Computed values

O-site F dopant in low-density a-InGaZnO₄ (4.75 g/cc), oxygen site, original nearest neighbors: Zn 2.06 Å, In 2.07 Å, In 2.09 Å by HISS (remark: a learned potential made the glass; not checked against measurements; one site in one model) → energy of reaction of ½F₂ with the oxygen vacancy of charge 0 to give a filled site of charge +1 (Fermi level at the bottom of the conduction band, negative if energetically favourable) -3.28 eV, energy of reaction of ½F₂ with the oxygen vacancy of charge +2 to give a filled site of charge +1 (Fermi level at the bottom of the conduction band, negative if energetically favourable) -5.02 eV